Q: What does PBEsol give for Zr5Sb3P (P63/mcm) (r2SCAN structure)?
A: The (ρ₀λ)_a, constant mean free path is 24.7 ×10⁻¹⁶ Ω m², the ρ₀λ product along c (constant mean free path approximation) is 13.1 ×10⁻¹⁶ Ω m² and the resistivity × mean free path (constant MFP, based on direction-averaged conductivity) is 19.1 ×10⁻¹⁶ Ω m².

Q: What does PBEsol give for Ca4Pd4Si3 (C2/c) (r2SCAN structure, axes b < c < a)?
A: The resistivity × mean free path (constant MFP, based on direction-averaged conductivity) is 28.9 ×10⁻¹⁶ Ω m².

Q: What does PBEsol give for Sn<sub>3</sub>Ba<sub>5</sub> (I4/mcm, #140) (relaxed using the r2SCAN functional)?
A: The (ρ₀λ)_a, constant mean free path is 82.9 ×10⁻¹⁶ Ω m², the ρ₀λ product along c (constant mean free path approximation) is 240 ×10⁻¹⁶ Ω m² and the resistivity × mean free path (constant MFP, based on direction-averaged conductivity) is 106 ×10⁻¹⁶ Ω m².

Q: What does r2SCAN give for Na<sub>2</sub>K (P6<sub>3</sub>/mmc, #194) (relaxed using the r2SCAN functional) (remark: a lower, magnetic state may exist)?
A: The (ρ₀λ)_a, constant mean free path is 23.3 ×10⁻¹⁶ Ω m², the ρ₀λ product along c (constant mean free path approximation) is 22.5 ×10⁻¹⁶ Ω m² and the resistivity × mean free path (constant MFP, based on direction-averaged conductivity) is 23.0 ×10⁻¹⁶ Ω m².

Q: What does LAK give for Zn<sub>13</sub>Co (C2/m, #12) (structure relaxed with r2SCAN, axes chosen so that a > b > c)?
A: The resistivity × mean free path (constant MFP, based on direction-averaged conductivity) is 19.1 ×10⁻¹⁶ Ω m².

Q: What does r2SCAN give for GaPd<sub>2</sub>La (Pnma, #62) (structure relaxed with r2SCAN, axes chosen so that a > b > c)?
A: The (ρ₀λ)_a, constant mean free path is 27.9 ×10⁻¹⁶ Ω m², the resistivity–mean free path product for transport along b, constant-λ approximation is 19.4 ×10⁻¹⁶ Ω m², the ρ₀λ product along c (constant mean free path approximation) is 27.4 ×10⁻¹⁶ Ω m² and the resistivity × mean free path (constant MFP, based on direction-averaged conductivity) is 24.2 ×10⁻¹⁶ Ω m².

Task: estimate the PBEsol result for D022 VAl<sub>3</sub> (relaxed using the r2SCAN functional).
Answer: (ρ₀λ)_a, constant mean free path 82.3 ×10⁻¹⁶ Ω m², ρ₀λ product along c (constant mean free path approximation) 52.6 ×10⁻¹⁶ Ω m² and resistivity × mean free path (constant MFP, based on direction-averaged conductivity) 69.3 ×10⁻¹⁶ Ω m²

Q: What does r2SCAN give for Al<sub>3</sub>Zr<sub>4</sub> (P6/mmm, #191) (relaxed using the r2SCAN functional)?
A: The (ρ₀λ)_a, constant mean free path is 21.8 ×10⁻¹⁶ Ω m², the ρ₀λ product along c (constant mean free path approximation) is 12.1 ×10⁻¹⁶ Ω m² and the resistivity × mean free path (constant MFP, based on direction-averaged conductivity) is 17.2 ×10⁻¹⁶ Ω m².

Task: estimate the LAK result for Ag<sub>2</sub>BaGe<sub>2</sub> (I4/mmm, #139) (relaxed using the r2SCAN functional).
Answer: (ρ₀λ)_a, constant mean free path 18.2 ×10⁻¹⁶ Ω m², ρ₀λ product along c (constant mean free path approximation) 12.0 ×10⁻¹⁶ Ω m² and resistivity × mean free path (constant MFP, based on direction-averaged conductivity) 15.5 ×10⁻¹⁶ Ω m²

Q: What does RPBE give for Au (Fm-3m, #225) (remark: not checked against measurements)?
A: The ρ₀λ product (constant mean free path approximation) is 8.82 ×10⁻¹⁶ Ω m².

Q: What does LAK give for Pt2Te3 (R-3m) (r2SCAN structure) (remark: without dispersion, so weakly bound layers or chains may lie too far apart)?
A: The (ρ₀λ)_a, constant mean free path is 23.9 ×10⁻¹⁶ Ω m², the ρ₀λ product along c (constant mean free path approximation) is 93.8 ×10⁻¹⁶ Ω m² and the resistivity × mean free path (constant MFP, based on direction-averaged conductivity) is 31.9 ×10⁻¹⁶ Ω m².

Q: What does LAK give for L10 AuCu (remark: not checked against measurements; the lattice has imaginary phonons at 295 K in one or more functionals)?
A: The (ρ₀λ)_a, constant mean free path is 7.40 ×10⁻¹⁶ Ω m², the ρ₀λ product along c (constant mean free path approximation) is 8.95 ×10⁻¹⁶ Ω m² and the directionally averaged resistivity–mean free path product, constant-λ approximation is 7.86 ×10⁻¹⁶ Ω m².